Simulation summary

DFT (r2SCAN) predicts that Re incorporated on the Zn sublattice in cubic zinc(II) sulfide (remark: this charge state isn't settled) has a distance from the Re atom to its nearest neighbour, S (charge -1) of 2.33 Å and a displacement of the Re atom from the lattice site (charge -1) of 0.08 Å.